With r2SCAN meta-GGA, we obtain for Mg14TiZn (space group P-6m2) a Ti 3d partial density of states at the Fermi level per eV per Ti atom of 1.91 and a Zn 3d partial density of states at the Fermi level per eV per Zn atom of 0.004.

Calculations on La₂Pd₄GaSn (space group No. 164) with r2SCAN meta-GGA yield a Sn 5p partial density of states at the Fermi level per eV per Sn atom of 0.86.

Calculations on Ba₂YZn₆ (space group No. 191) with r2SCAN meta-GGA yield a Ba 5d partial density of states at the Fermi level per eV per Ba atom of 1.21, an Y 4d partial density of states at the Fermi level per eV per Y atom of 1.68 and a Zn 3d partial density of states at the Fermi level per eV per Zn atom of 0.008.

With r2SCAN meta-GGA, we obtain for Ba3Ni4Ga4 (space group I-43m) a Ba 5d partial density of states at the Fermi level per eV per Ba atom of 0.64, a Ni 3d partial density of states at the Fermi level per eV per Ni atom of 0.54, a Ga 4s partial density of states at the Fermi level per eV per Ga atom of 0.049 and a Ga 4p partial density of states at the Fermi level per eV per Ga atom of 0.77.